First-principles data

bare W(110), (cyclopentadienyl)tris(dimethylamido)zirconium adsorbed, 1.13 nm² cell
functional: transition-state theory on rev-vdW-DF2//r²SCAN+rVV10
remark: this method missed its lab check on desorption; crowded by its periodic images; the adsorbed molecule has a nearly broken bond
Arrhenius activation energy of molecular desorption at 250 °C: 3.75 eV
log10 of the molecular desorption rate constant in s⁻¹ at 150 °C: -22.8
log10 of the molecular desorption rate constant in s⁻¹ at 250 °C: -14.2
log10 of the molecular desorption rate constant in s⁻¹ at 350 °C: -8.4
log10 of the molecular desorption rate constant in s⁻¹ at 450 °C: -4.3

amorphous HfO2 with 6.7×10¹⁴ OH/cm², bis(cyclopentadienyl)dimethylhafnium adsorbed on a full inhibitor layer of bis(dimethylamino)dimethylsilane (bound by SiMe2(NMe2)2 + H* → SiC4H12N* + C2H7N; 1.7 per nm²), 1.19 nm² cell
functional: transition-state theory on ωB97M-V//r²SCAN+rVV10
remark: not checked against measurements; one patch of a glass that a learned potential made; with estimated vibrations
Arrhenius activation energy of molecular desorption at 250 °C: 0.65 eV
log10 of the molecular desorption rate constant in s⁻¹ at 150 °C: 10.1
log10 of the molecular desorption rate constant in s⁻¹ at 250 °C: 11.6
log10 of the molecular desorption rate constant in s⁻¹ at 350 °C: 12.6

bare Ru(0001) slab, tricarbonyl(trimethylenemethane)ruthenium adsorbed on a full inhibitor layer of HCOOH (bound by HCOOH → CHO2* + ½ H2; 7.6 per nm²), 1.57 nm² cell
functional: transition-state theory on optB88-vdW//r²SCAN+rVV10
remark: not checked against measurements; with estimated vibrations
Arrhenius activation energy of molecular desorption at 250 °C: 0.57 eV
log10 of the molecular desorption rate constant in s⁻¹ at 150 °C: 10.7
log10 of the molecular desorption rate constant in s⁻¹ at 250 °C: 12.0
log10 of the molecular desorption rate constant in s⁻¹ at 350 °C: 12.9

bare Mo(110), tetrakis(dimethylamido)molybdenum adsorbed on a full inhibitor layer of acetic acid (bound by AcOH → C2H3O* + O* + ½ H2; 3.9 per nm²), less one molecule per cell,, 1.54 nm² cell
functional: transition-state theory on r²SCAN+rVV10
remark: not checked against measurements; each molecule is taken to wait as the bound ion; the adsorbed precursor is ionized, so this holds only at about one per cell; with estimated vibrations
Arrhenius activation energy of molecular desorption at 250 °C: 1.51 eV
log10 of the pre-exponential for desorption of the adsorbed molecule without reaction, in s⁻¹, at 250 °C: 18.6
log10 of the molecular desorption rate constant in s⁻¹ at 150 °C: 0.6
log10 of the molecular desorption rate constant in s⁻¹ at 250 °C: 4.1
log10 of the molecular desorption rate constant in s⁻¹ at 350 °C: 6.4

β-Si3N4(0001) with Si-H and NH surface densities of 6.0 and 6.0 nm⁻², RuO4 adsorbed, 1.50 nm² cell
functional: transition-state theory on HSE06-D3(BJ)//r²SCAN+rVV10
remark: not checked against measurements; an electron probably moves on adsorption
Arrhenius activation energy of molecular desorption at 250 °C: 0.42 eV
log10 of the molecular desorption rate constant in s⁻¹ at 150 °C: 10.0
log10 of the molecular desorption rate constant in s⁻¹ at 250 °C: 11.0
log10 of the molecular desorption rate constant in s⁻¹ at 350 °C: 11.7
log10 of the molecular desorption rate constant in s⁻¹ at 450 °C: 12.1

bare Cu(111) slab, MoO2Br2 adsorbed, 0.88 nm² cell
functional: transition-state theory on rev-vdW-DF2//r²SCAN+rVV10
remark: this method missed its lab check on desorption
Arrhenius activation energy of molecular desorption at 250 °C: 1.01 eV
log10 of the molecular desorption rate constant in s⁻¹ at 150 °C: 5.2
log10 of the molecular desorption rate constant in s⁻¹ at 250 °C: 7.5
log10 of the molecular desorption rate constant in s⁻¹ at 350 °C: 9.0
log10 of the molecular desorption rate constant in s⁻¹ at 450 °C: 10.1

bare Pt(111) slab, tetrakis(dimethylamido)molybdenum adsorbed, 1.07 nm² cell
functional: transition-state theory on optB88-vdW//r²SCAN+rVV10
remark: not checked against measurements; its electronic state is in doubt
Arrhenius activation energy of molecular desorption at 250 °C: 3.54 eV
log10 of the molecular desorption rate constant in s⁻¹ at 150 °C: -19.1
log10 of the molecular desorption rate constant in s⁻¹ at 250 °C: -11.0
log10 of the molecular desorption rate constant in s⁻¹ at 350 °C: -5.5
log10 of the molecular desorption rate constant in s⁻¹ at 450 °C: -1.6

amorphous Al2O3 with 7.2×10¹⁴ OH/cm², Si3H8 adsorbed, 1.11 nm² cell
functional: transition-state theory on rev-vdW-DF2//r²SCAN+rVV10
remark: not checked against measurements; includes a surface proton's move; one patch of a glass that a learned potential made; the slab has a lower form
Arrhenius activation energy of molecular desorption at 250 °C: 0.61 eV
log10 of the molecular desorption rate constant in s⁻¹ at 150 °C: 10.0
log10 of the molecular desorption rate constant in s⁻¹ at 250 °C: 11.4
log10 of the molecular desorption rate constant in s⁻¹ at 350 °C: 12.3
log10 of the molecular desorption rate constant in s⁻¹ at 450 °C: 13.0

hexagonal-phase La2O3(0001) hydroxylated to 10.0 OH groups/nm², (dimethylamino)trimethylsilane adsorbed, 1.20 nm² cell
functional: transition-state theory on HSE06-D3(BJ)//r²SCAN+rVV10
remark: not checked against measurements; the slab has a lower form; the surface has many forms, and lower ones may exist
Arrhenius activation energy of molecular desorption at 250 °C: 0.86 eV
log10 of the molecular desorption rate constant in s⁻¹ at 150 °C: 7.8
log10 of the molecular desorption rate constant in s⁻¹ at 250 °C: 9.7
log10 of the molecular desorption rate constant in s⁻¹ at 350 °C: 11.1
log10 of the molecular desorption rate constant in s⁻¹ at 450 °C: 12.0

Cu2O(100) with 5.6 bridging OH per nm² (a model of copper's native oxide), bis(acetylacetonato)dicarbonylruthenium adsorbed, 1.43 nm² cell
functional: transition-state theory on rev-vdW-DF2//r²SCAN+rVV10
remark: not checked against measurements
Arrhenius activation energy of molecular desorption at 250 °C: 0.76 eV
log10 of the molecular desorption rate constant in s⁻¹ at 150 °C: 10.2
log10 of the molecular desorption rate constant in s⁻¹ at 250 °C: 11.9
log10 of the molecular desorption rate constant in s⁻¹ at 350 °C: 13.1

amorphous Ta2O5 with 4.7 OH per nm², MoCl5 adsorbed on a full inhibitor layer of aniline (bound by aniline + OH* → C6H6N* + H2O; 3.9 per nm²), less one molecule per cell,, 1.27 nm² cell
functional: transition-state theory on rev-vdW-DF2//r²SCAN+rVV10
remark: not checked against measurements; one patch of a glass that a learned potential made; the adsorbed precursor is ionized, so this holds only at about one per cell; the slab has a lower form; with estimated vibrations
Arrhenius activation energy of molecular desorption at 400 °C: 0.69 eV
log10 of the molecular desorption rate constant in s⁻¹ at 250 °C: 9.9
log10 of the molecular desorption rate constant in s⁻¹ at 400 °C: 11.4
log10 of the molecular desorption rate constant in s⁻¹ at 550 °C: 12.3

amorphous SiO2 with 4.1×10¹⁴ OH/cm², dimethylbis(methylcyclopentadienyl)hafnium adsorbed on a full inhibitor layer of acetic acid (bound by AcOH + OH* → C2H3O2* + H2O; 3.4 per nm²), less one molecule per cell,, 1.45 nm² cell
functional: transition-state theory on HSE06-D3(BJ)//r²SCAN+rVV10
remark: not checked against measurements; one patch of a glass that a learned potential made; the slab has a lower form; with estimated vibrations
Arrhenius activation energy of molecular desorption at 250 °C: 0.74 eV
log10 of the molecular desorption rate constant in s⁻¹ at 150 °C: 9.5
log10 of the molecular desorption rate constant in s⁻¹ at 250 °C: 11.3
log10 of the molecular desorption rate constant in s⁻¹ at 350 °C: 12.4

hydroxylated m-ZrO2(-111) with 4.5 × 10¹⁴ bridging OH/cm², bis(ethylcyclopentadienyl)ruthenium adsorbed on a full inhibitor layer of butanal (bound by butanal + H* → C4H9O*; 3.0 per nm²), 1.33 nm² cell
functional: transition-state theory on ωB97M-V//r²SCAN+rVV10
remark: not checked against measurements; with estimated vibrations
Arrhenius activation energy of molecular desorption at 250 °C: 0.74 eV
log10 of the molecular desorption rate constant in s⁻¹ at 150 °C: 9.4
log10 of the molecular desorption rate constant in s⁻¹ at 250 °C: 11.1
log10 of the molecular desorption rate constant in s⁻¹ at 350 °C: 12.2

AlN(0001) with every outermost Al atom capped, 75% by NH2 and 25% by NH3, (1,3-cyclohexadiene)(p-cymene)ruthenium adsorbed, 1.00 nm² cell
functional: transition-state theory on r²SCAN+rVV10
remark: not checked against measurements; crowded by its periodic images; the polar slab has an unscreened field
Arrhenius activation energy of molecular desorption at 250 °C: 0.78 eV
log10 of the pre-exponential for desorption of the adsorbed molecule without reaction, in s⁻¹, at 250 °C: 17.9
log10 of the molecular desorption rate constant in s⁻¹ at 150 °C: 8.6
log10 of the molecular desorption rate constant in s⁻¹ at 250 °C: 10.4
log10 of the molecular desorption rate constant in s⁻¹ at 350 °C: 11.6
log10 of the molecular desorption rate constant in s⁻¹ at 450 °C: 12.4

amorphous TiO2 with 4.1 OH per nm², TiCl4 adsorbed on a full inhibitor layer of acetic acid (bound by AcOH + OH* → C2H3O2* + H2O; 4.1 per nm²), less one molecule per cell,, 1.46 nm² cell
functional: transition-state theory on ωB97M-V//r²SCAN+rVV10
remark: not checked against measurements; one patch of a glass that a learned potential made; with estimated vibrations
Arrhenius activation energy of molecular desorption at 250 °C: 0.82 eV
log10 of the molecular desorption rate constant in s⁻¹ at 150 °C: 7.7
log10 of the molecular desorption rate constant in s⁻¹ at 250 °C: 9.6
log10 of the molecular desorption rate constant in s⁻¹ at 350 °C: 10.9

amorphous Si2N2O with 1.7 NH2, 3.4 OH and 3.4 NH per nm², SiCl4 adsorbed, 1.18 nm² cell
functional: transition-state theory on rev-vdW-DF2//r²SCAN+rVV10
remark: not checked against measurements; one patch of a glass that a learned potential made; the slab has a lower form
Arrhenius activation energy of molecular desorption at 250 °C: 0.27 eV
log10 of the molecular desorption rate constant in s⁻¹ at 150 °C: 12.4
log10 of the molecular desorption rate constant in s⁻¹ at 250 °C: 13.0